Computed values

Within r²SCAN, SnTa₂O₆ in Cm is found to have a K_0 of 76 GPa.
La₃CdRh₄O₁₄ in C2 was studied in r²SCAN, where its ΔH_f equals -1.92 eV per atom.
Within r²SCAN, KIr₂O₄ in P2₁/m is found to have a modulus of rigidity (G) of 34 GPa and a modulus of elasticity in tension of 91 GPa.
Within r2SCAN's bands fitted to HSE06's (with spin-orbit coupling), La₃Cu₃BiSb₃ in C2 is found to have a SOC-included HSE06 gap of the input bands of 0.31 eV.
CsRbSn₂O₃ in R3̄m was studied in r2SCAN+rVV10, where its cell volume per atom equals 24.2 Å^3/atom.
Pt₂MoO₄ in C2/c was studied in r2SCAN, harmonic, where its minimum optical phonon frequency at q = 0 (r2SCAN, imaginary given as negative) equals 77 1/cm, its max. phonon frequency at q = 0 (r2SCAN, without NAC) equals 879 1/cm, its min. cell-doubling phonon freq. (r2SCAN, imaginary as negative) equals 45 1/cm, its softest unstable phonon frequency calculated with the r2SCAN functional (negative, or 0 if there is none) equals 0 1/cm, its maximum phonon frequency (r2SCAN) equals 899 1/cm and its average phonon frequency (r2SCAN) equals 365 1/cm.
Cu₄Co₃AlO₈ in P6₃/mmc was studied in r2SCAN+U, where its density ρ equals 6.17 g/cm^3 and its energy above the convex hull of competing phases equals -3 meV/atom.
Within r²SCAN, the (213̄1) surface plane of Cr₃C₂N in P6̄2m (without spin polarization) is found to have an E_surf of 3.44 J/m2.